DFT results

Compound & Space group & System & measured & Functional & Remark & Result \\
\hline
PbGe₆Se₃Te₄ & R3m, #160 & - & - & HSE06 hybrid DFT & doubtful: it includes the strain energy of another functional's geometry & formation energy -0.14 eV per atom \\
Sn₂Ag₃Ni₃ & P4mm, #99 & -3.6% biaxial strain parallel to (001), zero out-of-plane strain & - & r2SCAN meta-GGA & - & mean distance to the nearest neighbour 2.611 Å; shortest distance from Ag to its first shell of neighbours 2.676 Å; longest distance from Ag to its first shell of neighbours 2.988 Å \\
La₄As₂SbBi & P2/m, #10 & uniaxially strained by +1.2% along [100] & - & DFT (PBEsol) & - & volume 31.4 Å³ per atom \\
minrecordite ZnCaC₂O₆ & - & - & - & DFT (PBEsol) & - & volume 10.6 Å³ per atom \\
CuNi₃ & Pmm2, #25 & - & - & DFT-LDA & - & formation energy 0.04 eV per atom \\
NaAgI6 & P-1 & +1.5% biaxial strain in the (001) plane, other dimensions held & - & AM05 & doubtful: it relaxed to a cell whose proportions differ from the given one's by over 8% & hole mass (harmonic mean over directions) 0.250 m_e; energy relative to the unstrained cell 1.579 meV/atom; mean in-plane stress, positive in tension 0.390 GPa \\
TlScK₂I₆ & R3, #146 & - & - & r2SCANh & - & theoretical band gap 3.24 eV \\
chalcopyrite silver aluminum diselenide & - & (001)-plane biaxial strain: +0.5% & unstrained AgAlSe2 (chalcopyrite, I-42d): band gap 2.55 eV & AM05 & - & theoretical smallest direct gap 1.140 eV \\